Simulation summary

r²SCAN+rVV10 predicts that Hf replacing Ti (Hf_Ti) (12-fold site) in Ga2PTi6 (P-62m, no. 189) (1 in 18) has a density of states within about 0.4 eV of the Fermi energy of 0.853 states/eV per atom.
r²SCAN+rVV10 predicts that Si replacing Cu (Si_Cu) in beta-CuPd (1 in 16) has a density of states within about 0.4 eV of the Fermi energy of 0.519 states/eV per atom.
PBEsol predicts that Mg substituting for Sc in ScCu5 (F-43m) (25% Mg) has a density of states within about 0.4 eV of the Fermi energy of 0.491 states/eV per atom.
r2SCAN predicts that a neutral Y vacancy (V_Y) (3-fold site) in SiY3 (Pnma, no. 62) (32-atom cell) has a density of states within about 0.4 eV of the Fermi energy of 1.089 states/eV per atom.
HSE06 predicts that a neutral Zr vacancy in ZrPd5As (P4/mmm) (28-atom cell) has a density of states within about 0.4 eV of the Fermi energy of 0.234 states/eV per atom.
r2SCAN gives N3OY8 (C222, no. 21) a density of states within about 0.4 eV of the Fermi energy of 0.765 states/eV per atom and an enthalpy of mixing ΔH_mix from the I41/amd end members Y2O and Y2N of -12.73 meV atom⁻¹.
AM05 predicts that Pb substituting for Al (site 4 of 4) in MnAl5 (P21/m) (1 in 30) has a density of states within about 0.4 eV of the Fermi energy of 0.538 states/eV per atom.
TM gives As3STe4Y8 (R-3m, no. 166) a density of states within about 0.4 eV of the Fermi energy of 0.378 states/eV per atom.
HSE06 predicts that W replacing Ta (W_Ta) (3-fold site) in AlC3Ta4 MAX phase (3.12% W) has a density of states within about 0.4 eV of the Fermi energy of 0.271 states/eV per atom.
PBEsol predicts that V substituting for Ti (site 1 of 3) in ZrTi5C6 (P-3m1) (20% V) has a density of states within about 0.4 eV of the Fermi energy of 0.244 states/eV per atom.
HSE06 gives Pb substituting for Ge in Hf4Co7Ge6 (Im-3m) (1 in 12) a density of states within about 0.4 eV of the Fermi energy of 0.391 states/eV per atom.
MS-B86bl predicts that a neutral Si vacancy (V_Si) in SeSiY2 (P4/mmm, no. 123) (32-atom cell) has a density of states within about 0.4 eV of the Fermi energy of 0.300 states/eV per atom.
rVV10 predicts that Nb substituting for W in W2N3 (P63/mmc) (1 in 16) has a density of states within about 0.4 eV of the Fermi energy of 0.405 states/eV per atom.
WC gives a neutral B antisite on the Ga site (B_Ga) in BGa2Ru2Y (P4/mmm, no. 123) (24-atom cell) a density of states within about 0.4 eV of the Fermi energy of 0.356 states/eV per atom.
r2SCAN predicts that Cr replacing Ge (Cr_Ge) in A15-type GeV3 (25% Cr) has a density of states within about 0.4 eV of the Fermi energy of 1.023 states/eV per atom.
r²SCAN+D3(BJ) predicts that PdTe4 (Pmna, no. 53) has a density of states within about 0.4 eV of the Fermi energy of 0.469 states/eV per atom.
r²SCAN+rVV10 predicts that CuFePdPt (I-4m2, no. 119) has a density of states within about 0.4 eV of the Fermi energy of 0.396 states/eV per atom, a spin polarization ratio near the Fermi energy of -39.06 % and a maximum site-projected spin moment of 3.455 μ_B.
r2SCAN gives Na replacing Zr (Na_Zr) (site 1 of 2) in ordered Zr0.8Ti0.2C (C2/m, no. 12) (1 in 12) a density of states within about 0.4 eV of the Fermi energy of 0.294 states/eV per atom.
r²SCAN+SOC gives Nb replacing Ta (Nb_Ta) (14-fold site) in Ge4Ta3Zr2 (P21/c, no. 14) (1 in 12) a density of states within about 0.4 eV of the Fermi energy of 0.354 states/eV per atom.
HISS gives YAg5 (F-43m) a density of states within about 0.4 eV of the Fermi energy of 0.430 states/eV per atom.
HSE06 predicts that a neutral Sn vacancy (V_Sn) in Pd6Sn2Te (P-62m, no. 189) (27-atom cell) has a density of states within about 0.4 eV of the Fermi energy of 0.253 states/eV per atom.
r²SCAN+SOC predicts that Na replacing Al (Na_Al) in purple plague (Al2Au) (Fm-3m, no. 225) (12.5% Na) has a density of states within about 0.4 eV of the Fermi energy of 0.327 states/eV per atom.
MN15-L predicts that a neutral Sn-on-Rh antisite (site 1 of 3) in Sr2Rh4Ga3Sn (P-4m2) (30-atom cell) has a density of states within about 0.4 eV of the Fermi energy of 0.480 states/eV per atom.
HISS gives Se4TaW (Pmma, no. 51) a density of states within about 0.4 eV of the Fermi energy of 0.306 states/eV per atom.
LDA predicts that Ir3Ru3V2 (Pm, no. 6) has a density of states within about 0.4 eV of the Fermi energy of 0.972 states/eV per atom.
r²SCAN+D3(BJ) gives Cl replacing B (Cl_B) in BPt2 (P63/mmc, no. 194) (1 in 8) a density of states within about 0.4 eV of the Fermi energy of 0.387 states/eV per atom.
r2SCAN gives Ti replacing Ta (Ti_Ta) (site 3 of 3) in Al2C4Ta5Zr (P-3m1, no. 164) (1 in 20) a density of states within about 0.4 eV of the Fermi energy of 0.259 states/eV per atom.
PBEsol gives a neutral Ge interstitial in Y2Pt4Al3Ge (P-4m2) (30-atom cell) a density of states within about 0.4 eV of the Fermi energy of 0.465 states/eV per atom.
r2SCAN predicts that a neutral Mn vacancy (V_Mn) (next to 4 Ir and 4 Mn) in AlIrMn2 (F-43m, no. 216) (32-atom cell) has a density of states within about 0.4 eV of the Fermi energy of 0.335 states/eV per atom, a spin polarization ratio near the Fermi energy of 19.94 %, a net magnetic moment of the simulation cell (spin only) of 57.59 μ_B and a maximum site-projected spin moment of 3.940 μ_B.
BEEF-vdW predicts that Sb replacing As (Sb_As) in AsCa2NZn (P4/mmm, no. 123) (1 in 6) has a density of states within about 0.4 eV of the Fermi energy of 0.116 states/eV per atom.
N12 gives NiTi2 (Fd-3m, no. 227) a density of states within about 0.4 eV of the Fermi energy of 1.559 states/eV per atom.
r2SCAN predicts that Cl replacing Se (Cl_Se) in HgPd5Se (P4/mmm, no. 123) (1 in 4) has a density of states within about 0.4 eV of the Fermi energy of 0.427 states/eV per atom.